formula & space group & system & functional & remark & density of electronic states g(E) within roughly 0.2 eV on either side of the Fermi level [states/eV per atom] \\
\hline
Ga$_{2}$La$_{3}$Ni$_{4}$ & #12 & under biaxial strain of +1.6% in the (100) plane, other dimensions fixed & PBEsol & doubtful: the average over energy may be far from the value at the Fermi level itself, and can even change the other way & 0.794 \\
ordered Nb$_{0.3}$Ta$_{0.7}$ & #12 & - & LDA & - & 1.400 \\
cubic LaO$_{3}$Ti & - & P = 8 GPa & r²SCAN & - & 0.390 \\
GeSbTe3 & R3m & - & rev-vdW-DF2 & - & 0.558 \\